Simulation summary

RPBE predicts that In at the coincidence interface of Cu(001) with TiN(001) (one solute atom per 0.83 nm², matched at 13:9 surface cells, rotated by 33.7°, TiN strained by 1.5% and 1.5%) (remark: not checked against measurements; an idealized interface, with no sites tried inside the TiN) has a solute segregation energy to the lowest-energy site from a substitutional site in bulk Cu (negative if bound) of -0.76 eV. r2SCAN meta-GGA gives In at the fcc Cu Σ27(115)[1-10] symmetric tilt grain boundary (substituting for Cu 2.0 Å from the boundary plane, one solute atom per 1.00 nm²) (remark: this method missed its lab check) a segregation energy relative to a substitutional site in bulk Cu (negative = favorable segregation) of -0.21 eV. r2SCAN+rVV10 predicts that W at the coincidence interface of Cu(111) with two sheets of graphene (substituting on the most compressed Cu site, one solute atom per 0.66 nm², matched at 12:13 surface cells, rotated by 16.1°, graphene strained by -1.5% and -1.5%) (remark: not checked against measurements; an idealized interface, with no sites tried inside the graphene) has a segregation energy relative to a substitutional site in bulk Cu (negative = favorable segregation) of 0.03 eV.